Simulation summary

Formula, Space group, Method, Remark, Energy of mixing from ZrN and NbN in the Fm-3m structure [meV/atom]
N4Nb3Zr, Pm-3m, DFT-r2SCAN, doubtful: the cell and its end members may not have kept one structure, 12.31